When Gd,Ce-codoped polar orthorhombic (Pca2_1) ZrO₂ with Gd on 6.25% and Ce on 3.12% of the cation sites and compensating vacancies on 1.56% of the O sites (unstressed, one Zr₂₉Gd₂CeO₆₃ SQS, uniform polarization inversion, SA-type oxygen displacement across the cation planes, Pbcm structure on the path) is calculated with LDA (remark: not checked against measurements), the switching barrier is 133.6 meV per formula unit, the energy of the reversed state relative to the start, with the dopants left in place is 16.4 meV per formula unit and the spontaneous polarization (half the charge switched along c) is 68.6 μC/cm². When C2H2 adsorbed on Ni-terminated δ-Ni2Si(100) (axes b < a < c) is calculated with rev-vdW-DF2, the zero-point energy change on adsorption is 0.09 eV, the net Bader charge on the adsorbate is -1.33 e, the work function change on adsorption (one adsorbate per 1.05 nm²) is -0.35 eV and the highest harmonic wavenumber of the adsorbate is 3032 cm-1. When the Σ41 (443)[1-10] symmetric tilt grain boundary in CsCl-type IrAl is calculated with PBEsol + Landauer transport (remark: the same calculation in r2SCAN missed its lab check on pure metals' clean boundaries; may depend on the cell's size; may not be converged), the specific resistance is 7.69 fΩ m², the mean electron reflection probability is 71.5 % and the Landauer conductance per area is 0.09295 ×10¹⁵ S/m². When a substitutional Cu impurity at the Al site (Cu_Al) in cubic ordered In₀.₇₅Al₀.₂₅As in #215 (chemically ordered alloy) is calculated with r2SCAN+rVV10 (remark: this charge state isn't settled), the Bader charge of the Cu atom (defect charge 0) is 0.31 e. We ran scalar-relativistic PBE0 on the Be + Tl system (two neutral atoms in free space) (lowest electronic state found, head-on collision, vs. center-of-mass energy) (remark: not checked against measurements; lacks spin-orbit coupling, which matters here) and found that its distance of closest approach (at 1 eV) is 1.901 Å, its distance of closest approach (at 3 eV) is 1.698 Å, its distance of closest approach (at 10 eV) is 1.401 Å, its distance of closest approach (at 30 eV) is 1.122 Å, its distance of closest approach (at 100 eV) is 0.842 Å and its distance of closest approach (at 300 eV) is 0.615 Å. We ran RPBE on r2SCAN geometries on Zn diffusion via vacancies in cubic ZrN in #225 (occupying the N lattice site, associated with a missing N atom) (remark: not checked against measurements; activation energies built on it missed their lab check) and found that its migration barrier (in all three dimensions) is 2.85 eV and its top of the highest hop in which the guest moves (above the lowest guest-vacancy pair) is 2.85 eV. When Ag on Ga's site in CuAu-ordered GaAlAs2 in P-4m2 (an ordered alloy) is calculated with r2SCAN, the distance from the Ag atom to its nearest neighbour, As (charge 0) is 2.53 Å, the displacement of the Ag atom from the lattice site (charge 0) is 0.02 Å, the distance from the Ag atom to its nearest neighbour, As (charge -1) is 2.54 Å, the displacement of the Ag atom from the lattice site (charge -1) is 0.01 Å, the distance from the Ag atom to its nearest neighbour, As (charge -2) is 2.53 Å and the displacement of the Ag atom from the lattice site (charge -2) is 0.02 Å. When interstitial fluorine in amorphous InGaZnO₄ quenched at 270 K/ps (fluoride site at q = -1, bond lengths F–Ga 2.05 and 2.07 Å, F–Zn 2.12 Å, EF at the CBM, relative to ½F₂) is calculated with r2SCAN (remark: a learned potential made the glass; not checked against measurements; one site in one model; includes a lasting rearrangement of the glass), the formation energy (charge -1) is -3.24 eV. We ran r2SCAN-D4//ωB97X-D3(BJ) on the gas-phase dissociation Sb(iPr)Cl2 → SbCl2 + iPr (remark: not checked against measurements) and found that its bond dissociation energy at 0 K is 2.03 eV. We ran PBEsol ΔSCF on r2SCAN+rVV10 geometries on a surface Ir atom (bonded to O and 9 Ir, and to Si of the adsorbate; 1.1 Å below the adsorbate-free surface's top heavy atom; one of 2 alike) beside reacted trisilylamine (split into H4NSi3 (on Ir and O) and 5 × H (on Ir)) on Ir(111) surface with a 1/4 ML (2×2) oxygen overlayer in fcc hollow sites (surface coverage 0.98 nm⁻²) (remark: its lab check passed, but had no case like this; other products may be lower) and found that its core-level Ir 4f7/2 binding energy (from the Fermi level, calibrated to one measured line) is 60.72 eV and its core-level Ir 4f7/2 binding-energy shift (relative to the substrate's own line) is -0.09 eV. When a-InGaZnO (In:Ga:Zn = 3:2:1) with one O atom replaced by N (on O site, pre-defect bond distances to Zn/In/In = 2.01/2.04/2.10 Å, EC − EF = 0, w.r.t. ½N₂ and ½O₂) is calculated with r2SCAN (remark: a learned potential made the glass; not checked against measurements, and a related check on crystals missed; a single hole may be bound too weakly; one site in one model), the formation energy (charge 0) is 4.49 eV. We ran r2SCAN ΔSCF on r2SCAN+rVV10 geometries on a W atom (in F3W; bonded to 3 F, and to 2 Ru of the surface) of the adsorbed product of the step WF4* → WF3* + F* (earlier: WF6 dissociates at its bond to F, then the fragment gives F to the face) on clean (0001) surface of ruthenium (surface coverage 0.99 nm⁻²) (remark: not checked against measurements; the product may have lower forms; less sure for a transition metal in a compound) and found that its core-level W 4f7/2 binding-energy shift (relative to W bonded to 6 F in gaseous WF6, after adding the adsorbate-free surface's work function) is -8.27 eV, its initial-state part of the W 4f7/2 shift (relative to W bonded to 6 F in gaseous WF6, after adding the adsorbate-free surface's work function) is -3.96 eV and its final-state (screening) part of the W 4f7/2 shift (relative to W bonded to 6 F in gaseous WF6, after adding the adsorbate-free surface's work function) is -4.31 eV.